First-principles data

* amorphous In-Ga oxide (In:Ga = 3:1), nearest metal to an H on metal at interstitial H (charge -1): LAK ΔSCF on r2SCAN geometries (remark: not checked against measurements; a learned potential made the glass; some sites include a lasting rearrangement of the glass; most sites probably have a lower form) scatter (1σ) of the core-level Ga 2p binding-energy shift (over 8 sites where that is Ga) 0.20 eV
* gallium zinc oxide (amorphous, 1 Ga per 1 Zn), nearest metal to an H on metal at an O vacancy holding two H (charge +2): LAK ΔSCF on r2SCAN geometries (remark: not checked against measurements; a learned potential made the glass; some sites include a lasting rearrangement of the glass) scatter (1σ) of the core-level Ga 2p binding-energy shift (over 7 sites where that is Ga) 0.20 eV